MnNi7 (space group R-3m, #166) / PET-OMat-S (machine-learned potential) / elastic Debye temperature 483.1 K
Rb2SnSe2O8 (space group R-3m, #166) / GGA-PBEsol / elastic Debye temperature 266.5 K
LiSbSe2 (space group R-3m, #166) / GGA-PBEsol / elastic Debye temperature 261.9 K
Ca3YNP2 (space group Immm, #71) / GGA-PBEsol / elastic Debye temperature 474.6 K
Ba4SbTe2Cl (space group I4/mmm, #139) / GGA-PBEsol / elastic Debye temperature 177.4 K
YInCO (space group R-3m, #166) / r²SCAN / elastic Debye temperature 467.0 K
RhCu5 (space group Amm2, #38) / PET-OMat-S (machine-learned potential) / elastic Debye temperature 333.9 K
MgCd5S4Te2 (space group P3m1) / r²SCAN / elastic Debye temperature 198.6 K